According to HSE06, a near-interface Si dangling bond backbonded to 2 Si + 1 O, SiO₂ on Si(001), model 3 (0.7 Å into the Si from interface 2, total charge -1, reaction: Si-H + H in a bond of the channel → bare Si + H2) (remark: one path at one site in one model; the bonds that change differ from those named; the climb out of an intermediate well exceeds this barrier; more than one step, with one saddle converged; the products have a lower arrangement; this method missed its lab check) has a reverse barrier of 0.19 eV.